Crystal; Case; Functional; Remark; Result
a free-standing (110) film of 4 cation layers cut from non-polar orthorhombic (Pbcn) Hf0.5Zr0.5O2; indexed on a 5.0 × 5.7 × 5.2 Å cell, Hf and Zr in alternate planes, bare; LDA on r2SCAN+rVV10 geometries; not checked against measurements; "E_surf (mean of both faces) 1.56 J/m2; ΔE vs. bulk monoclinic (P21/c) 674.0 meV per cation; polymorph energy of the bulk from which the slab was cut, measured from the monoclinic (P21/c) bulk 194.3 meV per cation; unsigned vacuum potential jump ΔV_vac between opposite faces 0.00 eV"
free-standing (001) slab of monoclinic (P21/c) HfO2 with 6 cation layers; NH3 adsorbed on both faces, 1 per 26 Å² on each; HSE06 on r2SCAN+rVV10 geometries; not checked against measurements; "E_surf (mean of both faces, relative to the crystal and free NH3 at 0 K) 0.83 J/m2; energy measured from the monoclinic (P21/c) bulk and a reservoir of free NH3 at 0 K 228.7 meV per cation; adsorption energy per NH3 relative to the bare film (negative if favorable) -1.280 eV"
unsupported (001) nanosheet comprising 6 cationic layers of orthorhombic Pca21-ZrO2; polar along c, added Cl⁻/H⁺ ion pairs at 1 per 27 Å² cell, anion on the positive face and cation on the negative; PBEsol on r2SCAN+rVV10 geometries; not checked against measurements; "E_surf (mean of both faces, relative to the crystal and free HCl at 0 K) 1.05 J/m2; energy measured from the monoclinic (P21/c) bulk and a reservoir of free HCl at 0 K 344.0 meV per cation; polymorph energy of the bulk from which the slab was cut, measured from the monoclinic (P21/c) bulk 52.3 meV per cation"